First-principles data

Calculations on Pt(CH$_{2}$CHCH$_{2}$)* + O* → Pt(CH$_{2}$CCH$_{2}$)* + OH* on Pt(111) with optB88-vdW//rev-vdW-DF2 (remark: the same calculation in rev-vdW-DF2 missed its lab check) yield an activation barrier from the separately adsorbed reactants of 1.45 eV.
With optB88-vdW//rev-vdW-DF2, we obtain for the reaction CHCHCCHCCH* + O* → CHCHCCHCC* + OH* on Ir(100) (remark: the same calculation in rev-vdW-DF2 missed its lab check) an activation barrier from the separately adsorbed reactants of 1.17 eV.
With r2SCAN+rVV10//rev-vdW-DF2, we obtain for the reaction AlH(CH3)2* + CuI* → AlH(CH3)2I* + Cu* on Al/Cu-terminated θ-CuAl2(101) (remark: the same calculation in rev-vdW-DF2 missed its lab check) an activation barrier from the separately adsorbed reactants of 0.88 eV.
With RPBE//rev-vdW-DF2, we obtain for the elementary step BH$_{3}$* + Cl* ⟶ BH$_{2}$* + HCl* on Cl-precovered Mo(321) at 7.2 Cl per nm² (surface cell area 1.11 nm²) (remark: the layer rearranges into a higher form than its reference, and a lower one may exist) an activation barrier from the separately adsorbed reactants of 1.95 eV and a reverse activation barrier from the separately adsorbed products of 0.81 eV.
With r2SCAN+rVV10//rev-vdW-DF2, we obtain for the reaction Rh(acac)(CO)2* + O* → Rh(CH3C(O)CHC(CH2)O)(CO)2* + OH* on Rh(211) precovered with 7.9 O per nm² (1.78 nm² cell, acac: acetylacetonate) (remark: the same calculation in rev-vdW-DF2 missed its lab check on clean surfaces' barriers; the surface itself rearranges; the layer rearranges into a higher form than its reference, and a lower one may exist; the barrier may be too high, as the path starts above the reactants' lowest state; the slab's lower magnetic state isn't used) an activation barrier from the separately adsorbed reactants of 1.06 eV.
Calculations on the reaction Al(C$_{2}$H$_{5}$)$_{3}$Br* + ZrBr$_{3}$* → Al(C$_{2}$H$_{5}$)$_{2}$Br* + Zr(C$_{2}$H$_{5}$)Br$_{3}$* on D0₂₃-structured ZrAl$_{3}$(110) with Al termination with r2SCAN+rVV10//rev-vdW-DF2 (remark: the same calculation in rev-vdW-DF2 missed its lab check) yield an activation barrier from the separately adsorbed reactants of 0.34 eV.
Calculations on *AlH(CH$_{3}$)$_{2}$Cl + *NiCl → *AlH(CH$_{3}$)Cl + *Ni(CH$_{3}$)Cl on Al-terminated NiAl(100) with RPBE//rev-vdW-DF2 (remark: a bond is so stretched that an adsorbate may be little more than its pieces) yield an activation barrier from the separately adsorbed reactants of 0.66 eV.
Calculations on the reaction Ta(NH2)Cp2* + H* → Ta(NH2)(Cp)* + CpH* on N-terminated ε-TaN(10-11) with r2SCAN+rVV10//rev-vdW-DF2 (remark: the same calculation in rev-vdW-DF2 missed its lab check; only an estimate, as no saddle converged) yield an activation barrier from the separately adsorbed reactants of 1.87 eV.
With RPBE//rev-vdW-DF2, we obtain for the reaction Ru(C6H6)(tmm)* + O* → Ru(cyclo[CCHCHCHCHCH])(tmm)* + OH* on Ru(0001) precovered with 10.1 O per nm² (1.59 nm² cell, tmm: trimethylenemethane) (remark: only an estimate, as no saddle converged) an activation barrier from the separately adsorbed reactants of 1.28 eV.
Calculations on the reaction Si3H8* + I* → SiH3SiH2SiH2* + HI* on Mo/Si-terminated tetragonal MoSi2(110) with r2SCAN+rVV10//rev-vdW-DF2 (remark: the same calculation in rev-vdW-DF2 missed its lab check; an adsorbate has partly split) yield an activation barrier from the separately adsorbed reactants of 1.24 eV.
Calculations on the reaction H2* + I* → HI* + H* on Al-terminated Al3Ta(110) precovered with 6.5 I per nm² (1.4 nm² cell) with r2SCAN+rVV10//rev-vdW-DF2 (remark: the same calculation in rev-vdW-DF2 missed its lab check on clean surfaces' barriers; the layer rearranges into a higher form than its reference, and a lower one may exist; an adsorbed state may be short-lived; the layer has a lower arrangement that the search missed; only an estimate, as no saddle converged) yield an activation barrier from the separately adsorbed reactants of 1.20 eV.
Calculations on the reaction Ni(iPr-amd)2* + H* → Ni(iPr-amd)* + HiPr-amd* on Ni/Si-terminated NiSi(111) (HiPr-amd: N,N'-diisopropylacetamidine, iPr-amd: N,N'-diisopropylacetamidinate) with optB88-vdW//rev-vdW-DF2 (remark: the same calculation in rev-vdW-DF2 missed its lab check; the surface itself rearranges) yield an activation barrier from the separately adsorbed reactants of 1.10 eV.